At the r²SCAN+rVV10 level, Ba3BiO3Cl3 [No. 62] shows a mean Ba on-site force constant of 96 N/m, a mean Bi on-site force constant of 317 N/m, a mean O on-site force constant of 144 N/m and a mean Cl on-site force constant of 41 N/m. According to r2SCAN, CaIn2F8 [No. 12] has a mean Ca on-site force constant of 150 N/m, a mean In on-site force constant of 319 N/m and a mean F on-site force constant of 115 N/m. According to r2SCAN, Y3MnAlS7 [No. 173] has a mean Y on-site force constant of 113 N/m, a mean Mn on-site force constant of 84 N/m, a mean Al on-site force constant of 218 N/m and a mean S on-site force constant of 123 N/m. According to r²SCAN+U, Sr2MnTiO6 [No. 225] has a mean Sr on-site force constant of 112 N/m, a mean Mn on-site force constant of 427 N/m, a mean Ti on-site force constant of 311 N/m and a mean O on-site force constant of 187 N/m.